compound, space group, system, functional, calculated E_gap [eV], measured
AlSiCN, P3m1, -, GW (G0W0 from r²SCAN), 4.73, -
BeOsGe, I4mm, in the BeOsSi lattice, MN12-SX, 0.84, -
Ba2AuIn3, Cm, -3% isotropic strain within the (001) plane, HSE, 0.00, -
Hf2LiGa, Fm-3m, in the Hf2CuGa lattice, vdW-DF3-opt2, 0.00, -
Na3La2AcTe6, C2/m, -, DD-r²SCANH, 2.64, -
BaCu2Ni, R3m, in the BaIr2Ni lattice, LDA, 0.00, -
Sn2NbTe2, I4/mmm, -, HSE06+D3(BJ), 0.00, -
Al2SeSBr2, P-1, in the Al2SeSCl2 lattice, r²SCAN+D3(BJ)-ATM, 3.61, -
sodium lanthanum disulfide, R-3m, -, HSE, 3.41, -
LaScNi2Sn2, P-3m1, under 2 GPa, HSE, 0.00, -
scandium(III) oxide, Pbcn, -, GGA-PBEsol, 3.61, Sc2O3 (Ia-3): band gap 6.0 eV (approximate)
CoSi, Pnma, -, OFR2, 0.00, -